First-principles data

| Formula | Symmetry | System | Theory | Result |
|---|---|---|---|---|
| LN-type ZnTiO3 | - | (0001) in-plane biaxial strain of -3% | rigid-ion Morse (force field) | strain energy Es 24.56 meV/atom; avg. in-plane stress (+ = tension) -13.48 GPa |
| Ba2BiNbO6 | R-3 | -2% biaxial strain in the (0001) plane | PBEsol | strain energy Es 8.654 meV/atom; avg. in-plane stress (+ = tension) -4.387 GPa |
| monoclinic ZrMo2O8 | #12 | [100]–[010] shear strain: +2.25% | rVV10 | strain energy Es 0.956 meV/atom; shear component of the stress tensor 0.897 GPa |
| cinnabar (HgS) | - | (10-10) in-plane biaxial strain of -4.5% | MACE-MPA-0+D3(BJ) (machine-learned potential) | strain energy Es 18.15 meV/atom; avg. in-plane stress (+ = tension) -2.896 GPa |
| orthorhombic YSc2InN4 | #65 | (001) in-plane biaxial strain of -0.5% | revTPSS | strain energy Es 0.941 meV/atom; avg. in-plane stress (+ = tension) -2.007 GPa |
| CsCl-type RuSi | Pm-3m | -3.6% uniaxial strain along [111], other dimensions held | PET-OMAD-S (machine-learned potential) | strain energy Es 21.43 meV/atom; longitudinal stress in uniaxial tension (+) or compression (−) -16.75 GPa |
| ZrSiC2 | P63mc | -1.5% biaxial strain in the (0001) plane | PBEsol | strain energy Es 6.529 meV/atom; avg. in-plane stress (+ = tension) -5.271 GPa |
| wolframite-type ScTaO4 | - | -2% uniaxial strain parallel to [010] | r²SCAN+SOC | strain energy Es 2.604 meV/atom; longitudinal stress in uniaxial tension (+) or compression (−) -3.579 GPa |